{"compound": "low-density a-InGaZnO4 (ρ = 5.24 g/cm³)", "system": "O atom (neighbours Zn at 1.92 Å (which has 4 O), Zn at 1.97 Å (4 O), Zn at 2.13 Å (4 O), In at 2.17 Å (6 O)), sample 5, generated by quenching, no defect introduced", "method": "r2SCAN", "remark": "not checked against measurements; a learned potential made the glass", "initial-state O 1s core-level binding energy shift relative to the O average in the defect-free film [eV]": -0.30}